First-principles data

formula, space group, case, theory, result
ordered Zr0.2Ti0.8N, R-3m, ε_biax = +1.6% in the (10-10) plane, LAK, density of electronic states g(E) within roughly 0.2 eV on either side of the Fermi level 0.434 states/eV per atom; total energy per atom referenced to zero strain 9.378 meV/atom; mean in-plane normal stress in the tension-positive convention 8.405 GPa
Ca2VNbO6, P4/mmm, -, PBE, density of electronic states g(E) within roughly 0.2 eV on either side of the Fermi level 0.292 states/eV per atom; largest atomic spin magnetic moment 1.401 μB